DFT results

Crystal, Case, Theory, Remark, Result
clean Si(001)-2×1, "reaction Si3H8(g) → Si3H7* + H* (dissociative adsorption) at the two atoms of one dimer (bare Si and bare Si), 2.36 nm² cell", r²SCAN+rVV10, not checked against measurements, adsorption energy of the reactant before it reacts (negative values mean binding) -0.78 eV; E(product) − E(separated reactants) -2.69 eV
α-cristobalite SiO2(101) with 4.9 single silanols per nm², "reaction O-Hf(C5H5)(NMe2)2* + H2 → O-HfH(C5H5)(NMe2)* + HNMe2 (co-reactant's ligand exchange; following O-H* + HfCp(NMe2)3 → O-Hf(C5H5)(NMe2)2* + HNMe2; the grafted Hf is bonded to one O of the surface), 1.63 nm² cell", ωB97M-V//r²SCAN+rVV10, not checked against measurements, adsorption energy of the reactant before it reacts (negative values mean binding) -0.06 eV